1. O diffusion along the coincidence interface of Rh(111) with two sheets of graphene, 13:16 coincidence cell, 13.9° rotation, graphene strained -1.6% and -1.6%: RPBE+D4 (remark: the same calculation in r2SCAN missed its lab check; an idealized interface; its dispersion energy is unsure) Q ∥ [-101] (incl. any defect formation) 0.86 eV, Q ∥ [1-21] (incl. any defect formation) 0.86 eV, activation energy in the easiest direction minus the bulk value -0.58 eV, activation energy in the easiest direction minus the bulk value, plus the segregation energy -3.91 eV
2. gaseous AlMe2(NMe2), name: (dimethylamido)dimethylaluminium: CCSD(T)//ωB97X-D3(BJ) (remark: not checked against measurements) adiabatic ionization energy 7.83 eV
3. pair of neutral Ne and Na atoms in vacuum, pair energy minus the sum of the isolated-atom energies, lowest state found: scalar-relativistic CCSD(T) (remark: not checked against measurements) two-body interaction energy at 1.4 Å separation 5.019 eV, two-body interaction energy at 1.5 Å separation 3.141 eV, two-body interaction energy at 1.6 Å separation 1.993 eV, two-body interaction energy at 1.8 Å separation 0.858 eV, two-body interaction energy at 2 Å separation 0.423 eV, two-body interaction energy at 2.2 Å separation 0.246 eV
4. dissociation of adsorbed AlH(CH3)2 into adsorbed AlH(CH3) and CH3 on Cu-precovered, Al-terminated θ-CuAl2(001) (21.9 Cu/nm²), in-plane cell area 1.46 nm²: harmonic transition-state theory on RPBE//rev-vdW-DF2 (remark: the surface itself rearranges; the layer rearranges into a lower form than its reference; it may split as it lands; the layer has a lower arrangement that the search missed; counts from the reactant's rearranged layer; the top may be too high, as its layer is in a higher form than the reactant's; the layer is metastable) 200 °C forward rate constant, log10(k/s⁻¹) 1.8, 300 °C forward rate constant, log10(k/s⁻¹) 3.9, 400 °C forward rate constant, log10(k/s⁻¹) 5.4
5. regular O site near the interface between amorphous InGaZn4O7 and amorphous Al2O3 on top of it, 0.2 Å into the amorphous Al2O3 from interface 1, total charge +1, reaction: O-H → H on another O, sought towards the channel's middle: r2SCAN + transition-state theory with a kT/h prefactor (remark: one path at one site in one model; the reactants have a lower arrangement; not checked against measurements) log10(k_f/s⁻¹) with zero-point energy correction at 125 °C 3.8, log10(k_f/s⁻¹) with zero-point energy correction at 400 °C 7.7
6. adlayer of atomic P on Si-terminated PtSi(011) (axes b < a < c), in-plane cell area 1.58 nm²: rev-vdW-DF2 WF at 0.6 per nm² 5.08 eV, q_Bader per adsorbate (average, 0.6 nm⁻²) -0.40 e, WF at 2.5 per nm² 5.03 eV, q_Bader per adsorbate (average, 2.5 nm⁻²) -0.40 e, WF at 5.1 per nm² 5.04 eV, q_Bader per adsorbate (average, 5.1 nm⁻²) -0.41 e
7. the reaction SiHCl2* → SiCl2* + H* on Co/Si-terminated CoSi2(110): rev-vdW-DF2 Si–H distance in the transition state, breaking bond 2.21 angstrom, transition-state imaginary-mode wavenumber with immobile slab atoms, sign dropped 444 cm^-1, net Bader charge of the adsorbate at the transition state -0.11 e, zero-point energy contribution to the forward activation barrier -0.06 eV
8. wurtzite ZnO, tin at the zinc position paired with a vacancy on the zinc sublattice, charge +2, spin 1, about Cs symmetry, nucleus: O with 4 Zn at 1.95 to 1.99 Å, 3.0 Å from the atom with the most spin, mean of 2 alike: DD-PBE0 on HSE06 geometries isotropic hyperfine interaction with the oxygen-17 nucleus -2.28 MHz, b(¹⁷O) in A∥ = a + 2b -3.44 MHz, ¹⁷O quadrupole coupling constant -0.64 MHz, net spin within the atom's Voronoi cell 0.037 electrons
9. non-crystalline InGaZnO4, O atom (neighbours Ga at 1.81 Å (which has 4 O), Ga at 1.82 Å (4 O), Zn at 1.96 Å (4 O)), melt-quench model no. 3, without defects: DFT (r2SCAN) (remark: not checked against measurements; a learned potential made the glass) O 1s XPS binding energy shift (initial-state approximation) referenced to the mean of all O sites in the defect-free film -0.05 eV
10. SiH2N(C(CH3)(NCH(CH3)2))(CH(CH3)2) on a CoSi(100) surface with Co and Si atoms in its terminating layer: RPBE//rev-vdW-DF2 (remark: the same calculation in rev-vdW-DF2 missed its lab check) formation energy with CH4(g), NH3(g), SiH4(g) and H2(g) as reference species 7.99 eV
11. zircon-type ZrSiO4, boron interstitial, at the global minimum of its migration energy profile: DFT (r2SCAN) (remark: not checked against measurements) lowest principal value of the force dipole tensor at defect charge q = +3, Fermi level at the top of the valence band (positive when it dilates the crystal) 2.9 eV, middle eigenvalue of the elastic dipole tensor, charge state +3, E_F at the valence band maximum (positive for lattice expansion) 8.4 eV, most positive principal value of the elastic dipole tensor for charge state +3, Fermi level pinned at the VBM (positive for an expansive defect) 12.1 eV
12. 6-atom Au cluster on the Cu(111) surface, no reaction with the surface: RPBE (remark: the same calculation in r2SCAN+rVV10 missed its lab check; a larger cell may hold a lower, longer shape) energy of the heaped or upright form less the flat-lying form 0.27 eV
13. the gas-phase dissociative ionization e⁻ + SnH2Br2 → SnHBr2 + H⁺ + 2 e⁻: r2SCAN-D4//ωB97X-D3(BJ) (remark: not checked against measurements) thermochemical reaction threshold ΔE(0 K) 16.43 eV
14. interstitial N2 in an amorphous In–Ga–Zn oxide with atomic ratio In:Ga:Zn = 5:1:6, site adjoining a void, optimized at q = 0 to molecular N2, one N with no M–N bond, the other with a 2.46 Å bond to Zn, ε_F at the CBM, chemical potential from N2 gas: HISS (remark: a learned potential made the glass; not checked against measurements; without dispersion; one site in one model; includes a lasting rearrangement of the glass) E^f (q = 0) 1.28 eV
15. amorphous Al2O3 with 7.2 OH per 100 Å² of surface, tetrakis(dimethylamido)titanium adsorbed, A = 1.11 nm² per cell: HSE06-D3(BJ)//r2SCAN+rVV10 (remark: not checked against measurements; one patch of a glass that a learned potential made; the slab has a lower form) energy of molecular adsorption, with negative values meaning bound -1.57 eV
16. a-InGaZnO (In:Ga:Zn = 2:2:1), O atom (bonded to 1 In and 2 Ga at 1.85 to 2.28 Å), melt-quench model no. 7, without defects: LAK on r2SCAN geometries (remark: such values missed their lab check; a learned potential made the glass) ¹⁷O quadrupole coupling C_Q (eQV_zz/h) 5.61 MHz
17. low-cristobalite SiO2 (101) facet terminated by single silanols at 4.9/nm², C atom (bonded to H, 2 C and Mg; one of 7 alike) of intact adsorbed MgCp2, surface coverage 0.61 nm⁻²: r2SCAN ΔSCF on r2SCAN+rVV10 geometries (remark: its lab check passed, but had no case like this; partly dissociated, with a bond stretched by over 18%) BE(C 1s) relative to E_vac of the surface prior to adsorption (single-line experimental calibration) 289.49 eV
18. free-standing (100) slab of monoclinic (P21/c) HfO2 with 6 cation layers, HF adsorbed on both faces, 2 per 27 Å² on each: r2SCAN+rVV10 (remark: not checked against measurements; sensitive to the arrangement of H; the k-mesh can miss a band edge) electron affinity from the bulk CBM, averaged over both surfaces 3.41 eV
19. the reaction Ti(CH3)2Cl2* → Ti(CH3)Cl2* + CH3* on Al-terminated Al3Ti(110): r2SCAN+rVV10//rev-vdW-DF2 (remark: the same calculation in rev-vdW-DF2 missed its lab check; the saddle has no imaginary mode on a rigid slab) transition-state energy relative to the adsorbed reactant 0.58 eV
20. rutile-type TiO2–HfO2 superlattice with (001) interfaces, 5/1 cation-plane stacking, zero stress, C2/m symmetry: r2SCAN+rVV10 (remark: not checked against measurements; the rutile cell can't hold a distortion that may lower it) normalised weight w_O at the valence band edge 0.98, Ti-projected weight of the conduction band edge 0.94
21. the reaction CH3C(CH)(CH2)NH2* → CH3C(C)(CH2)NH2* + H* on Mo/N-terminated β-Mo2N(001): RPBE//rev-vdW-DF2 transition-state energy relative to the adsorbed reactant 0.33 eV
22. La-Ni-Ga compound LaNiGa2 (space group Cmmm, orthorhombic), structure optimized with r2SCAN, axes chosen so that b > c > a: r2SCAN+SOC + Boltzmann transport with a constant mean free path (remark: the same calculation in r2SCAN missed its lab check; so anisotropic that a polycrystal's value can lie far from the mean) apparent carrier concentration from the magnitude of the mean Hall coefficient at 295 K 7.13 ×10²² cm⁻³, Hall mobility μ_H at 295 K per nanometer of mean free path 0.615 cm²/Vs
23. reaction Ru(acac)3* → Ru(CH3C(O)CHC(CH2)O)(acac)2* + H* on Ru(0001) precovered with 3.8 NH per nm², 1.59 nm² cell, acac: acetylacetonate: r2SCAN+rVV10//rev-vdW-DF2 (remark: the same calculation in rev-vdW-DF2 missed its lab check on clean surfaces' barriers) transition-state energy relative to the adsorbed reactant 0.02 eV, transition-state energy relative to that on the clean surface, both referenced to the gas phase 1.03 eV
24. the reaction Ta(HF)(NH)F3* → Ta(NH)F3* + HF* on N-terminated ε-TaN(10-11): r2SCAN+rVV10//rev-vdW-DF2 (remark: the same calculation in rev-vdW-DF2 missed its lab check; a reactant or product has no intact minimum) transition-state energy relative to the adsorbed reactant 0.70 eV
25. a-InGaZnO (In:Ga:Zn = 4:2:3), O atom (bonded to 1 In, 1 Ga and 2 Zn at 1.87 to 2.20 Å), melt-quench model no. 4, without defects: LAK on r2SCAN geometries (remark: such values missed their lab check; a learned potential made the glass; the sign means little, as η is near 1) ¹⁷O quadrupole coupling C_Q (eQV_zz/h) -2.08 MHz
26. gas-phase dissociation InMe2(O2CH) → InMe2 + O2CH: PBE0-D3(BJ)//ωB97X-D3(BJ) (remark: not checked against measurements) D_0 4.46 eV
27. the gas-phase reaction Al(CH3CH(CH2)CH3)F2 → Al(CH3)F2 + CH3CHCH2: transition-state theory on PBE0-D3(BJ) with Lindemann falloff (remark: the same calculation in ωB97M-V missed its lab check on main-group rates) log10 k (s⁻¹) at 300 °C in 100 Pa N2 -0.6
28. Cu-Hf-In compound Cu2HfIn (space group Fm-3m, cubic), at the r2SCAN equilibrium geometry: DFT (PBEsol) ρ₀ × λ, isotropic constant electron mean free path 12.4 ×10⁻¹⁶ Ω m²
29. InAs (F-43m) with Be on 3.12% of the In sites (5.6×10²⁰ cm⁻³), periodic array of neutral dopants, at the undoped r2SCAN+rVV10 lattice, no spin-orbit coupling: HSE06 on r2SCAN geometries (remark: this method missed its lab check) optical bandgap increase with E_F lowered rigidly in the undoped host bands to give the same hole count 0.387 eV, optical effective mass of the undoped host at the same hole concentration in the rigid-band approximation 0.450 m0, rigid-band unscreened plasma energy of the pristine host at equal hole density 1.30 eV
30. Cu_i in amorphous Y2O3, lowest-energy site per supercell, averaged over supercells: PBEsol on r2SCAN geometries (remark: not checked against measurements; a learned potential made the glass; charge or spin leaves the guest in some cells) E(+1/-1) - E_VBM 2.99 eV
31. hydroxylated rutile SnO2(110), with 4.7 terminal OH and 4.7 bridging OH per nm², after replacing 9.3 OH per nm² by Cl, surface area of 1.29 nm² per cell: HSE06//r2SCAN+rVV10 (remark: sensitive to the slab's thickness) vacuum level shift relative to the unmodified surface, referenced to the electrostatic potential deep in the slab 1.22 eV
32. 4H-SiC (P63mc) with Sn on 2.78% of the Si sites (1.3×10²¹ cm⁻³), periodic array of neutral dopants, site beside 4 C (hexagonal), at the undoped r2SCAN lattice, site symmetry 3m, no spin-orbit coupling: DFT (r2SCAN) (remark: not checked against measurements; another form is close in energy, and other methods may prefer it) change in energy on doping of the lowest level arising from the conduction band edge splitting 0.004 eV, spectral weight carried by the lowest level arising from the conduction-band-edge splitting 91 %, dopant-induced shift of the second-lowest CBM sublevel 0.179 eV, spectral weight (split conduction band edge, 2nd-lowest level) 7 %